According to r2SCAN+rVV10, the wolframite-type magnesium molybdate(001) surface in P2/c (9.8-Å-thick slab) has a VBM depth below vacuum of 8.29 eV.
According to DFT-HSE06, intermetallic LaYAl₂ in P4/mmm has a computed band gap E_g of 0.00 eV.
According to DFT-PBEsol, the intermetallic NbNi₂Zn₃(101) surface in P4/mmm (10.9-Å-thick slab) has a DOS near E_F (about ±0.2 eV) of 0.683 states/eV per atom.
At the DFT-HSE06 level, a carbon substitutional on nitrogen in Zr₅Ge₃N in P6₃/mcm (1/4 substitution) shows a DOS near E_F (about ±0.4 eV) of 0.366 states/eV per atom.
At the DFT-r2SCAN level, a silicon substitutional on nitrogen (next to 2 Ga and 2 In) in ordered In₀.₄Ga₀.₄Al₀.₂N in Cm (1/25 substitution) shows a substitution energy E_sub of 4.82 eV.
According to DFT-r2SCAN, Bi substituting for Te (site 2 of 2) in Ge7S2Se3Te2 in Cm (1 in 6) has a computed occupied-unoccupied gap of 0.000 eV.
At the DFT-HSE06 level, a silicon substitutional on boron in Li₂B₂S₅ in Cmcm (1/8 substitution) shows a substitution energy E_sub of 0.57 eV.
According to DFT-PBEsol, a manganese substitutional on nickel (site 4 of 4) in intermetallic Pd₃Ni₄ in R3m (Mn doping level: 25%) (remark: doubtful) has a DOS near E_F (about ±0.4 eV) of 1.483 states/eV per atom, a total magnetic moment per cell of 6.513 Bohr magnetons and a max. atomic spin moment m_s of 3.287 Bohr magnetons.
At the DFT-PBEsol level, the (010) surface of WMoIrAg in Pmm2 (11.2 Å film) shows a DOS near E_F (about ±0.2 eV) of 0.870 states/eV per atom.
According to DFT-r2SCAN, a manganese substitutional on niobium in ordered Ta₀.₅Nb₀.₅C in P-6m2 (1/8 substitution) has an a of 3.691 Å, a c lattice constant of 4.416 Å, an average distance from the dopant site to its 5 nearest neighbors of 2.157 Å and a change in average atomic volume of -0.523 %.
At the DFT-HSE06 level, WMoPbK₂O₈ in R3m (remark: doubtful) shows a m_e* of 1.62 m_0.
At the DFT-PBEsol level, Zn substituting for Ga (site 3 of 7) in Ga7P5Sb2 in Cm (1 in 21) (remark: doubtful) shows a total magnetic moment per cell of 0.242 Bohr magnetons and a max. atomic spin moment m_s of 0.030 Bohr magnetons.